rhombohedral Ba2N(11-20) surface [R-3m], 11.8 Å thick layer by GGA-PBEsol -> WF 2.17 eV
Ti2VMoN2 [Imm2], (100) surface, 4.0 Å film by r²SCAN -> WF 3.50 eV